Calculated properties

formula, case, functional, remark, result
unsupported 6-cation-layer ZrO2 (110) slab cleaved from the tetragonal P42/nmc phase, "indexed on a 3.6 × 3.6 × 5.2 Å cell, at -3% biaxial strain, bare", r2SCAN+rVV10, not checked against measurements; it may have no barrier to the lower form; only metastable, "mean cation Bader charge in cation layer 1 (counted from the surface, mean of both faces) 2.60 e; mean cation Bader charge in cation layer 2 (counted from the surface, mean of both faces) 2.68 e; mean cation Bader charge in cation layer 3 (counted from the surface, mean of both faces) 2.68 e"
vacuum-separated HfO2 (111) slab containing 5 cation planes and constructed from the non-centrosymmetric orthorhombic structure (space group Pca2_1), "polar axis c, with 2 × (F⁻ added on the positive face and O replaced by F on the negative face) per 45 Å² cell", r2SCAN+rVV10, not checked against measurements, mean cation Bader charge in cation layer 1 (counted from the polarization's positive face) 2.66 e; mean cation Bader charge in cation layer 2 (counted from the polarization's positive face) 2.66 e; mean cation Bader charge in cation layer 3 (counted from the polarization's positive face) 2.66 e; mean cation Bader charge in cation layer 4 (counted from the polarization's positive face) 2.66 e; mean cation Bader charge in cation layer 5 (counted from the polarization's positive face) 2.66 e
16-cation-layer free-standing (210) slab of NaCl-type MgO (Fm-3m), "2×1 cell, with 2 H2O taken up on each face per 39 Å² cell", r2SCAN+rVV10, not checked against measurements, "mean cation Bader charge in cation layer 1 (counted from the surface, mean of both faces) 1.67 e; mean cation Bader charge in cation layer 2 (counted from the surface, mean of both faces) 1.68 e; mean cation Bader charge in cation layer 3 (counted from the surface, mean of both faces) 1.67 e; mean cation Bader charge in cation layer 4 (counted from the surface, mean of both faces) 1.67 e; mean cation Bader charge in cation layer 5 (counted from the surface, mean of both faces) 1.67 e; mean cation Bader charge in cation layer 6 (counted from the surface, mean of both faces) 1.67 e"
unsupported 6-cation-layer Hf0.5Zr0.5O2 (001) slab cleaved from the tetragonal P42/nmc phase, "indexed on a 3.6 × 3.6 × 5.2 Å cell, Hf and Zr in alternate planes, with 1 H2O taken up on each face per 26 Å² cell", r2SCAN+rVV10, "not checked against measurements; the film left that phase as it relaxed, and what it became depends on the search; sensitive to the arrangement of H", mean cation Bader charge in cation layer 1 (counted from the face with the higher vacuum level) 2.65 e; mean cation Bader charge in cation layer 2 (counted from the face with the higher vacuum level) 2.67 e; mean cation Bader charge in cation layer 3 (counted from the face with the higher vacuum level) 2.67 e; mean cation Bader charge in cation layer 4 (counted from the face with the higher vacuum level) 2.67 e; mean cation Bader charge in cation layer 5 (counted from the face with the higher vacuum level) 2.67 e; mean cation Bader charge in cation layer 6 (counted from the face with the higher vacuum level) 2.65 e
"a free-standing (01-12) film of 14 cation layers cut from α (corundum, R-3c) Al2O3", "indexed on a 4.8 × 4.8 × 13.0 Å cell, bare", r2SCAN+rVV10, not checked against measurements, "mean cation Bader charge in cation layer 1 (counted from the surface, mean of both faces) 2.50 e; mean cation Bader charge in cation layer 2 (counted from the surface, mean of both faces) 2.51 e; mean cation Bader charge in cation layer 3 (counted from the surface, mean of both faces) 2.52 e; mean cation Bader charge in cation layer 4 (counted from the surface, mean of both faces) 2.52 e; mean cation Bader charge in cation layer 5 (counted from the surface, mean of both faces) 2.52 e; mean cation Bader charge in cation layer 6 (counted from the surface, mean of both faces) 2.52 e"
free-standing (100) film of 2 cation layers cut from body-centred tetragonal (P42/mnm) AlN, "indexed on a 5.3 × 5.3 × 3.1 Å cell, bare", r2SCAN+rVV10, "not checked against measurements; the film left that phase as it relaxed, and what it became depends on the search", "mean cation Bader charge in cation layer 1 (counted from the surface, mean of both faces) 2.41 e"
a free-standing (101) film of 2 cation layers cut from rutile (P42/mnm) TiO2, bare, r2SCAN+rVV10, not checked against measurements, "mean cation Bader charge in cation layer 1 (counted from the surface, mean of both faces) 2.28 e"
free-standing β-Ga2O3 (001) slab (C2/m phase) with 6 cation layers, "indexed on a 12.2 × 3.0 × 5.8 Å cell, bare", r2SCAN+rVV10, not checked against measurements, "mean cation Bader charge in cation layer 1 (counted from the surface, mean of both faces) 1.89 e; mean cation Bader charge in cation layer 2 (counted from the surface, mean of both faces) 1.95 e; mean cation Bader charge in cation layer 3 (counted from the surface, mean of both faces) 1.95 e"
free-standing (110)-cut membrane of rutile-structured SnO2 (P42/mnm) comprising 3 cationic layers, bare, r2SCAN+rVV10, not checked against measurements, "mean cation Bader charge in cation layer 1 (counted from the surface, mean of both faces) 2.52 e; mean cation Bader charge in cation layer 2 (counted from the surface, mean of both faces) 2.60 e"
a free-standing (110) film of 4 cation layers cut from rutile (P42/mnm) GeO2, "2×1 cell, with 2 × (O replaced by NH) on each face per 36 Å² cell", r2SCAN+rVV10, not checked against measurements, "mean cation Bader charge in cation layer 1 (counted from the surface, mean of both faces) 2.43 e; mean cation Bader charge in cation layer 2 (counted from the surface, mean of both faces) 2.59 e"
free-standing (100) film of 5 cation layers cut from body-centred tetragonal (P42/mnm) GaN, "indexed on a 5.5 × 5.5 × 3.2 Å cell, bare", r2SCAN+rVV10, not checked against measurements, "mean cation Bader charge in cation layer 1 (counted from the surface, mean of both faces) 1.59 e; mean cation Bader charge in cation layer 2 (counted from the surface, mean of both faces) 1.63 e; mean cation Bader charge in cation layer 3 (counted from the surface, mean of both faces) 1.63 e"
free-standing (01-11) film of 6 cation layers cut from hexagonal (P-3m1) La2O3, "indexed on a 3.9 × 3.9 × 6.1 Å cell, at -2% biaxial strain, bare", r2SCAN+rVV10, not checked against measurements, "mean cation Bader charge in cation layer 1 (counted from the surface, mean of both faces) 2.07 e; mean cation Bader charge in cation layer 2 (counted from the surface, mean of both faces) 2.08 e; mean cation Bader charge in cation layer 3 (counted from the surface, mean of both faces) 2.07 e"